{"compound": "aluminum nitride", "system": "zirconium incorporated on the aluminum sublattice next to hafnium incorporated on the aluminum sublattice, charge -1, spin 1/2, about Cs symmetry, nucleus: Al with 4 N at 1.85 to 1.90 Å, 4.12 Å from the atom with the most spin, mean of 2 alike", "method": "DD-PBE0 on HSE06 geometries", "remark": "the isotropic part lacks core polarization", "isotropic component of the aluminum-27 hyperfine interaction [MHz]": -4.13, "axial part b of the aluminum-27 hyperfine interaction (A∥ = A_iso + 2b) [MHz]": 1.63}
{"compound": "alpha-Al2O3", "space_group": "R-3c", "system": "Zr on Al's site next to interstitial H, charge +1, spin 1/2, about C1 symmetry, nucleus: Al with 6 O at 1.83 to 2.04 Å, 3.36 Å from the atom with the most spin", "method": "DFT-HSE06", "remark": "this charge is never the stable one; the isotropic part lacks core polarization", "isotropic component of the aluminum-27 hyperfine interaction [MHz]": 8.41, "axial part b of the aluminum-27 hyperfine interaction (A∥ = A_iso + 2b) [MHz]": 1.43}